Task: estimate the r2SCAN result for AlBN2 (R3m) (at 6 GPa).
Answer: calculated band gap 3.78 eV

Q: What does HSE06+D3(BJ) give for SSbSe (Cm, monoclinic)?
A: The calculated band gap is 1.45 eV.